gaseous TiCl3(dmae)⁻, doublet, anion of: trichloro(2-dimethylaminoethoxo)titanium by ωB97X-D3(BJ) -> center-to-ligand d_min(Ti–Cl) 2.350 angstrom, max. central atom-ligand distance d(Ti-Cl) 2.357 angstrom, internuclear separation R(Ti–O) 1.870 angstrom, internuclear separation R(Ti–N) 2.385 angstrom, θ_min(Cl–Ti–Cl) 97 deg, maximum bond angle θ(Cl-Ti-Cl) 111 deg
monoclinic ZrO2 [P21/c], C on O's site next to Si on Zr's site, charge -1, spin 1/2, on the O site with 4 Zr at a mean 2.21 Å, about C1 symmetry, nucleus: Zr with 6 O at 2.03 to 2.35 Å and 1 C at 2.35 Å, 2.35 Å from the atom with the most spin by DD-PBE0 on HSE06 geometries (remark: this charge is never the stable one) -> ⁹¹Zr quadrupole coupling constant CQ -34.7 MHz, spin density integrated over the atom's Voronoi cell 0.022 electrons